Calculations on a neutral Si atom on Ge's site in clean Ge(111)-(2×2) with adatoms (slab model with a 1.66 nm² lateral cell) with r2SCAN+rVV10 (remark: this method missed its lab check) yield a segregation energy from the sixth atomic layer to an adatom's place (negative if favourable) of 0.37 eV, a segregation energy from the sixth atomic layer to the top atomic layer (a site that bears an adatom) (negative if favourable) of 0.16 eV, a segregation energy from the sixth atomic layer to the top atomic layer (a threefold site) (negative if favourable) of 0.36 eV, a segregation energy from the sixth atomic layer to the second atomic layer, negative if favourable of -0.03 eV and a segregation energy from the 6th to the 3rd atomic layer, negative if favorable of -0.01 eV. Calculations on a neutral Zn atom on Ga's site in clean GaN(000-1) 2x2, Ga adatom model (slab model with a 1.05 nm² lateral cell) with RPBE//r2SCAN+rVV10 (remark: r2SCAN+rVV10 missed its lab check; may include the trapping of the dopant's carrier; the polar slab has an unscreened field) yield a segregation energy from the sixth atomic layer to an adatom's place (negative if favourable) of -1.55 eV, a segregation energy from the sixth atomic layer to the second atomic layer, negative if favourable of -0.74 eV and a segregation energy from the sixth to the fourth atomic layer, negative if favourable of -0.06 eV.